1. α-cristobalite SiO₂(101) at a hydroxyl coverage of 4.9 nm⁻² (one OH per silanol Si), reaction In-O-H* + ZnEt2 → In-O-ZnEt* + C2H6 (next cycle's ligand exchange; following O-H* + InMe3 → O-InMe2* + CH4 and then O-InMe2* + H2O → O-InMe(OH)* + CH4 and then O-InMe(OH)* + H2O → O-In(OH)2* + CH4; the grafted In is bonded to one O and one OH of the surface), computational cell spanning 1.63 nm^2: RPBE//r2SCAN+rVV10 (remark: not checked against measurements; the starting surface has a lower form) adsorption energy before reaction (negative if bound) 0.23 eV